Calculated properties

substitutional Al_Hf defect at the (010) 180° domain wall of Pca2_1 HfO₂ (in-register polar layers, tetragonal pattern unchanged, biaxial strain -1% normal to the polar axis, defect charge -1, non-polar parent-cell position (0, 0, 0), 1 defect/53 Å² of wall, oxygen not leaving its cation tetrahedron as the wall moves) was studied in PBEsol on r2SCAN+rVV10 geometries (remark: not checked against measurements; the wall slides freely from some places; uncorrected for its images' field, which can attract the wall), where its highest overall climb for the wall to pass the defect (easier direction) equals 0.429 eV and its highest overall climb for the wall to pass the defect (harder direction) equals 0.429 eV. Within r2SCAN+rVV10, Ta replacing Hf together with N replacing O, at the 180° domain wall on (100) in polar orthorhombic HfO₂ (Pca2₁) (opposite tetragonal pattern on the two sides of the wall, polar layers matched, in the 0 charge state, at (0, 0, 0) plus (0.25, -0.25, 0.25) of the non-polar parent cell, 3-fold O position, 51 Å² wall area per defect, oxygen crosses the cation plane during wall motion) (remark: not checked against measurements; the wall slides freely from some places) is found to have a highest overall climb for the wall to pass the defect (easier direction) of 0.279 eV and a highest overall climb for the wall to pass the defect (harder direction) of 0.327 eV.